At the finite-field PBEsol level, those unreacted O-H bonds that were held in place (5 per cell) around the step O-Hf(OMe)3* + H2S → O-Hf(OMe)2(SH)* + MeOH (earlier: Hf(OMe)4 monomer binds at O-H and loses OMe as MeOH) on OH-terminated α-cristobalite SiO2(101) with 4.9 single Si-OH groups per nm² (cell area 1.6 nm²) (remark: not checked against measurements; each bond is taken as a local mode) shows an integrated molar absorption coefficient summed over their IR stretching bands (before the step, field normal to the surface) of 292 km/mol.

According to r2SCAN+rVV10//rev-vdW-DF2, SiH3Cl adsorbed on F-precovered (15.7 nm⁻²) Si-terminated TaSi2(10-12) (surface cell area 1.53 nm²) (remark: the same calculation in rev-vdW-DF2 missed its lab check on clean surfaces; the surface itself rearranges; the layer rearranges into a lower form than its reference; an adsorbed state may be short-lived; it may split as it lands; the layer has a lower arrangement that the search missed; the search may have missed a lower arrangement of the layer; may include a further rebuilding of the surface; it binds differently on the clean surface) has a change in adsorption energy relative to the clean surface (positive = weaker binding) of 0.64 eV.

At the r²SCAN level, an In atom (bonded to 6 O; to 5 O without the defect; 3.63 Å from the defect) at an O vacancy (charge +2; the missing O was bonded to 5 Zn; nearest metals Zn at 2.0 Å, Zn at 2.1 Å, Zn at 2.1 Å, Zn at 2.5 Å and Zn at 2.5 Å) in a-InZnO (In:Zn = 1:2) (remark: such values missed their lab check, which had only other elements; a learned potential made the glass; includes a lasting rearrangement of the glass) shows a ¹¹⁵In C_Q of -104 MHz and a quadrupolar asymmetry parameter η_Q of 0.87.

According to HSE06-D3(BJ)//r2SCAN+rVV10, the reaction Sc(NMe3)* + 3 F* → Sc vacancy + ScF3(NMe3)(g) at a top Sc atom (originally bonded to 5 F) on (100) ScF3 at the fivefold site (1.62 nm² surface cell) (remark: not checked against measurements; includes a rearrangement of the surface; the vacancy's form may be peculiar to r2SCAN+rVV10) has an energy change on desorption of the etch product of 5.89 eV.

According to DD-PBE0 on HSE06 geometries, the (Ta(Zr) + Y(Zr)) complex in baddeleyite (ZrO2) (charge +1, spin 1/2, about C1 symmetry, nucleus: Ta with 7 O at 1.91 to 2.23 Å, part of the defect, 3.71 Å from the atom with the most spin) has a Voronoi atomic spin population ρ of -0.002 electrons.

According to r2SCAN molecular dynamics, one impact of a neutral 5 eV H atom on amorphous Al2O3 with no surface termination (incidence ⊥ surface, O 0.79 Å off the incident axis at depth 0.6 Å, Al 0.88 Å off it at depth 1.2 Å, slab T = 0 K, depth from the top host atom (+ below, − above)) (remark: one trajectory, not a mean; a learned potential made the glass) has a slab kinetic energy at 12.9 fs of 0.82 eV, a slab kinetic energy at 15.3 fs of 0.62 eV, a slab kinetic energy at 17.7 fs of 0.40 eV, a slab kinetic energy at 20 fs of 0.31 eV, a slab kinetic energy at 22.3 fs of 0.35 eV and a slab kinetic energy at 65.2 fs of 0.78 eV.

According to PBEsol, a single Ta adatom on bare MgO(100) (remark: the same calculation in r2SCAN+rVV10 missed its lab check on barriers; functionals disagree on its spin) has an E_d (hopping, easiest direction) of 0.718 eV.

At the r2SCAN-D4//ωB97X-D3(BJ) level, the gas-phase ion-pair formation e⁻ + Cu(acac)(PMe3) → Cu(acac)⁻ + PMe3⁺ + e⁻ (acac: acetylacetonato) (remark: not checked against measurements) shows a 0 K thermochemical limit for the reaction of 9.11 eV.

At the r2SCAN ΔSCF level, the (C(O) + S(O)) complex in beta-Ga2O3 (charge 0, on the O site with 3 Ga at 1.84 to 1.94 Å, atom: C with 1 S at 1.78 Å and 3 Ga at 1.93 to 1.98 Å, part of the defect) (remark: such values missed their lab check; less sure, as charge may have moved towards the hole) shows a C 1s binding energy minus that of interstitial carbon in charge state +4 of -8.96 eV and a C 1s XPS shift due to final-state effects (referenced to interstitial carbon in the +4 charge state) of -1.00 eV.

According to PBEsol on rescaled r2SCAN geometries, B trapped at a vacancy of W in WC [P-6m2] (B next to 2 C) (remark: not checked against measurements) has an E_b of interstitial B to the vacancy (no ZPE, E_b > 0 for attraction) of 1.80 eV and a trapping energy of interstitial boron at the vacancy (positive if trapping is favourable, including r2SCAN zero-point energy) of 1.82 eV.

At the HSE06 level, a Si dangling bond (backed by one Ge, one O and one Si) with added OH near the interface of HfO2/SiO2 on Si0.5Ge0.5(001) strained to Si (0.4 Å into the Si0.5Ge0.5 from interface 4, the lower (001) face of Si0.5Ge0.5 against SiO2) (remark: one site in one model; the site was built around H, so may be tight; a lower structure may be missing; not checked against measurements) shows a passivation reaction energy (negative if exothermic) exchanging atoms with O2 molecules and H2 molecules at a Fermi level at mid-gap of Si0.5Ge0.5 of -4.78 eV and a passivation energy ΔE_pass with H2O as precursor and 1/2 H2 as by-product (negative = exothermic), E_F at midgap of Si0.5Ge0.5 of -2.17 eV.

At the RPBE level, diffusion of the pair of substitutional Si and a vacancy on Ta sites along the (11-22) twin boundary in WC-type TaN (remark: not checked against measurements) shows an E_m along [1-100] of 2.69 eV and an E_m along [11-2-3] of 2.48 eV.

According to RPBE//rev-vdW-DF2, the step MoI4* + H* → MoI3* + HI* on tetragonal MoSi2(110) terminated by Mo/Si (remark: no saddle, and the path may rise further) has a barrier along the proposed path, relative to the separately adsorbed reactants of 1.43 eV.

According to PBEsol on rescaled r2SCAN geometries, a freestanding (111) thin film (t = 0.49 nm) of ScAl [Pm-3m] (5 atomic planes thick, aluminum outermost on each side) (remark: partly reconstructed from the ideal cut; functionals differ widely on its moments) has a density of states at the Fermi level of 0.967 states/(eV atom).

At the r2SCAN+rVV10 level, the point defect N(Te) in BiSbTe3 [P2/m] (ordered alloy, 2n, first shell of 1 Sb plus 2 Bi averaging 3.04 Å) shows a nitrogen Bader net charge at a total defect charge of -1 of -1.39 e.

According to r²SCAN, an added K atom in a-W2C (initially placed in the largest voids and relaxed, averaged over sites) (remark: this method missed its lab check; a learned potential made the glass; an estimate, as the glass settled further at some sites; other atoms move most in some hops; single hops understate the barrier to diffusion) has an insertion energy at the transition state of the easiest hop, with respect to bulk K of 8.80 eV.

At the r²SCAN level, the (O(i) + O(i)) complex in HfZrO4 [Pc] (polar orthorhombic phase, Hf and Zr in alternate (001) planes, charge +2, at a 3-fold site of O, C1 symmetry, local vibrational mode: the highest of 3, mainly a stretch of O-O) (remark: its lab check passed, but had no case like this; the structure may be metastable in r2SCAN) shows a harmonic LVM isotope shift, ¹⁸O substituted for ¹⁶O at both a nearby O and the O with the shortest nearest-neighbour distance of the defect's 3 of -28.8 1/cm and a ν_harm(¹⁸O) − ν_harm(¹⁶O) for substitution of one oxygen atom 1.46 Å from the O of the defect of -22.8 1/cm.

At the LAK on r2SCAN geometries level, an O atom (bonded to 3 Ga; 3.93 Å from the defect) at an O vacancy with one H 2.0 Å away (charge -1; as H on metal; the missing O was bonded to 3 Ga; the metals nearest to the vacant site are Ga at 1.2 Å, Ga at 1.5 Å, Ga at 2.9 Å, Ga at 3.3 Å and Ga at 3.5 Å) in a-GaZnO (Ga:Zn = 5:1) (remark: such values missed their lab check; a learned potential made the glass; metals trap two of the electrons; includes a lasting rearrangement of the glass) shows an electric quadrupole coupling constant C_Q of the O-17 nucleus of 5.62 MHz.

At the r²SCAN level, Au on La's site in hexagonal La2O3 [P-3m1] shows a shortest Au–O bond length, q = +4 of 2.06 Å, an off-center distance of the Au dopant, charge state +4 of 0.22 Å, a shortest Au–O bond length, q = +3 of 1.99 Å, an off-center distance of the Au dopant, charge state +3 of 1.08 Å, a shortest Au–O bond length, q = +2 of 1.99 Å and an off-center distance of the Au dopant, charge state +2 of 1.07 Å.

At the r2SCAN on HSE06 geometries level, a vanadium atom occupying a B lattice site in c-BN (charge -1, spin 3/2, about C3v symmetry, nucleus: N with 4 B at 1.53 to 1.57 Å, 4.03 Å from the atom with the most spin, mean of 3 alike) (remark: in a test radical the isotropic part was over 25% off the all-electron value) shows an isotropic ¹⁴N hfcc of 4.82 MHz and a ¹⁴N anisotropic hyperfine constant b (A∥ = a + 2b) of 0.15 MHz.

At the PBEsol (partly with r2SCAN force constants) + T-matrix level, the point defect Fe(i) in GaN (q = +3, spin state 2S = 5) (remark: not checked against measurements; the defect's scattering is probably a little low; a charged defect's resonance can depend on the cell's size; leaves out scattering by the defect's spin or reorientation) shows a frequency of the lowest phonon-scattering resonance, sharp or broad, determined from scattering phase shifts of 3.0 THz.

According to binary-encounter-Bethe (BEB) theory on G0W0 levels//ωB97X-D3(BJ), gaseous Li(MeCp) (name: (methylcyclopentadienyl)lithium) (remark: not checked against measurements) has a Maxwell-averaged electron ionisation rate coefficient ⟨σv⟩ at T_e = 2 eV of 1.2e-15 m³/s, a Maxwell-averaged electron ionisation rate coefficient ⟨σv⟩ at T_e = 3 eV of 6.7e-15 m³/s, a Maxwell-averaged electron ionisation rate coefficient ⟨σv⟩ at T_e = 5 eV of 3.3e-14 m³/s and a Maxwell-averaged electron ionisation rate coefficient ⟨σv⟩ at T_e = 10 eV of 1.4e-13 m³/s.

At the PBE0-D3(BJ)//ωB97X-D3(BJ) level, the gas-phase ligand exchange Rh(EtCp)(chd) + AlH3 → RhH(chd) + AlH2(EtCp) (chd: 1,3-cyclohexadiene) (remark: not checked against measurements) shows an enthalpy change from reactants to products at 298 K of 147.5 kJ mol⁻¹.

According to r²SCAN, Ta impurity in HfB2 [P6/mmm] (chemical potentials bounded by the elemental phases or spontaneous vacancy formation, competing compounds not considered) (remark: this method missed its lab check; may not be converged with the cell's size; this route is in doubt) has an equilibrium activation energy for diffusion by the Hf vacancy mechanism, relative to its most stable site (Hf-rich limit) of 11.61 eV and an equilibrium E_a for Hf-vacancy-assisted diffusion from the ground-state site, B-rich of 8.40 eV.